Calculations on N on S's site in Mg2ZnS3 in Cc (site 4a at 0.38 0.24 0.62, in the growth that favours it most) with r²SCAN with HSE06 band edges (remark: further charges may be stable) yield a formation energy with the Fermi level at midgap of 1.81 eV.

With HSE06, we obtain for Ga_Si-Li_i in alpha-quartz silicon dioxide (remark: Ga_Si–Li_i(-2) can rearrange into a lower defect; the host may rearrange around Ga_Si–Li_i(-2); some electrons of Ga_Si–Li_i(-2) may be the host's own; Ga_Si–Li_i can rearrange into a lower defect) a metastable (-2/-1) level relative to the valence band maximum of 6.74 eV and a metastable (-2/-1) level's depth below the conduction band minimum of 1.04 eV.

Calculations on the (10-11) surface plane of Nb2AlC MAX phase in P63/mmc (C-terminated, with Al beneath) with r²SCAN yield a WF of 4.52 eV.

Calculations on interstitial Zr in orthorhombic CaZrO3 in Pnma with r²SCAN with HSE06 band edges (remark: further charges may be stable) yield a (+2/+4) level relative to the valence band maximum of 4.31 eV, a (+2/+4) level's depth below the conduction band minimum of 1.33 eV, a (+1/+2) level relative to the valence band maximum of 4.63 eV, a (+1/+2) level's depth below the conduction band minimum of 1.01 eV, a (0/+1) level relative to the valence band maximum of 5.16 eV and a (0/+1) level's depth below the conduction band minimum of 0.48 eV.

Calculations on CuGa3P2Se2 in P-4m2 with r²SCAN yield an enthalpy of formation of -0.54 eV per atom.

With r²SCAN+U on a learned potential's paths, we obtain for Li diffusion via vacancies in LiMnFeF6 in P321 (ion charge: 1, path: the easiest that leads in all three directions) a migration barrier Em for 3D percolation of 1.57 eV.

Calculations on a B_Be center in Na2BeB2O5 in C2/c (in the growth that favours it most) with r²SCAN with HSE06 band edges yield a formation energy with the Fermi level at midgap of -0.38 eV.

Calculations on Sr3Cu2Fe2O5S2 in I4/mmm with r²SCAN yield a minimum Fe–O interatomic distance of 1.88 angstrom, a minimum Cu–S interatomic distance of 2.40 angstrom and a minimum Sr–O interatomic distance of 2.52 angstrom.